Cu$_{3}$Zn$_{4}$S$_{6}$ (space group P3m1, trigonal); r2SCAN meta-GGA; ΔH$_{f}$ -0.7 eV/atom
2H-silver aluminium oxide; r2SCAN+rVV10; ΔH$_{f}$ -2.2 eV/atom
CaPtAl$_{4}$Si$_{2}$ (space group P4/mmm, tetragonal); r2SCAN meta-GGA; ΔH$_{f}$ -0.6 eV/atom
TlBiW$_{2}$O$_{8}$ (space group C2/c, monoclinic); r2SCAN meta-GGA; ΔH$_{f}$ -2.0 eV/atom
barium thorium oxide (space group Pnma, orthorhombic); r2SCAN+rVV10; ΔH$_{f}$ -3.7 eV/atom
ScZrNi$_{2}$Pb$_{2}$ (space group P2$_{1}$/m, monoclinic); r2SCAN meta-GGA; ΔH$_{f}$ -0.3 eV/atom
lanthanum(III) fluoride (space group P6$_{3}$/mmc, hexagonal); r2SCAN meta-GGA; ΔH$_{f}$ -4.5 eV/atom; vs experimental value: LaF3 (P-3c1): formation enthalpy = -1763.9 kJ/mol, or -4.5704 eV/atom
NaGaI$_{2}$ (space group Cmcm, orthorhombic); r2SCAN+rVV10; ΔH$_{f}$ -0.9 eV/atom
CsCaBi (space group P4/nmm, tetragonal); r2SCAN+rVV10; ΔH$_{f}$ -0.9 eV/atom
TiCd (space group P4/nmm, tetragonal); DFT (PBE); ΔH$_{f}$ -0.1 eV/atom
Pb2PtBr6 (space group P21/c); r2SCAN+rVV10; ΔH$_{f}$ -0.8 eV/atom
Na3PtAu11Pb3 (space group P3m1); r2SCAN meta-GGA; ΔH$_{f}$ -0.2 eV/atom
Li$_{5}$AgO$_{3}$ (space group P2$_{1}$/m, monoclinic); r2SCAN meta-GGA; ΔH$_{f}$ -1.7 eV/atom
BaPd$_{2}$ (space group P6/mmm, hexagonal); DFT (PBE); ΔH$_{f}$ -0.5 eV/atom
TaNb$_{4}$Te$_{3}$S (space group Cm, monoclinic); r2SCAN+rVV10; ΔH$_{f}$ -0.5 eV/atom
rock-salt yttrium(II) oxide; r2SCAN meta-GGA; ΔH$_{f}$ -3.0 eV/atom